Computed values

gas-phase transition state leading from CH₃CH₂SH + SiH(NH₂)₃ to H₂ + Si(NH₂)₃(SCH₂CH₃), singlet path; second reactant: a molecular model of a hydride on nitride; surface modeled: silicon nitride; ωB97X-D3(BJ); length of the breaking H–S bond 1.72 Å; Mayer bond order of the scissile hydrogen–sulfur bond 0.33; length of the breaking Si–H bond 1.73 Å; Mayer bond order of the scissile silicon–hydrogen bond 0.42; H–H distance of the bond being formed 0.95 Å; Mayer bond order of the forming H-H bond 0.44
gas-phase transition state leading from CH₃CH₂SH + Si(OCH₃)(OSiH₃)₃ to Si(OH)(OSiH₃)₃ + CH₃CH₂SCH₃, singlet path; second reactant: a molecular model of a methoxy group; surface modeled: silica; ωB97X-D3(BJ); length of the breaking H–S bond 1.83 Å; Mayer bond order of the scissile hydrogen–sulfur bond 0.36; length of the breaking C–O bond 2.05 Å; Mayer bond order of the scissile carbon–oxygen bond 0.31; H-O distance (forming bond) 1.05 Å; Mayer bond order between the bond-forming H and O atoms 0.66
gas-phase reaction CH3CH2SH + Si(OCH3)(OSiH3)3 → CH3OH + Si(OSiH3)3(SCH2CH3), second reactant: a molecular model of a methoxy group; surface modeled: silica; ωB97X-D3(BJ); internuclear separation of the reacting H–S bond in the first reactant 1.34 Å; Mayer bond index for the H-S bond that reacts in the first reactant 0.97; length of the reacting Si–O bond in the second reactant 1.62 Å; Mayer bond order of the reacting Si-O bond in the second reactant 1.24; Hirshfeld partial charge on Si at the reaction site of the second reactant 0.6 e